Simulation summary

Formula; System; Method; Remark; Reaction energy (from the free gas and the empty glass, negative if favourable) [eV]
organosilica glass (SiCOH) with equimolar CH3 and Si (model composition Si₂₂C₂₂O₃₃H₆₆); reaction Si-O + NH3 → Si-NH2 + H-O of one molecule with one Si-O bond, at a typical Si–O–Si linkage of 148°, breaking bond 1.63 Å, target Si bonded to 3 O and 1 C, leaving O to 2 Si; PBE0-D3(BJ) on r2SCAN+rVV10 geometries; "the same calculation in r2SCAN+rVV10 missed its lab check on reaction energies; the glass is a bond-switching model"; 0.59